Computed values

transition-state theory on optB88-vdW//r2SCAN+rVV10 gives the reaction Hf(MeCp)2Me(OMe) → Hf(MeCp)2(OMe)* + Me* (Hf(MeCp)2Me(OMe) = methoxo(methyl)bis(methylcyclopentadienyl)hafnium) on Ru(0001) surface with a full monolayer of hydrogen adsorbed at fcc sites (1.01 nm² periodic slab, gas held at 10 Pa) (remark: r2SCAN+rVV10 missed its lab check on sticking probabilities; another reaction may be faster; crowded by its periodic images; from a constrained structure, not a true saddle; the product can fall back, so it assumes a further step that takes 1 s; with estimated vibrations) a log10 of the net rate per site in s⁻¹, ignoring competing reactions (150 °C) of -11.9, a log10 of the net rate per site in s⁻¹, ignoring competing reactions (250 °C) of -12.6, a log10 of the net rate per site in s⁻¹, ignoring competing reactions (350 °C) of -13.1 and a log10 of the net rate per site in s⁻¹, ignoring competing reactions (450 °C) of -13.5.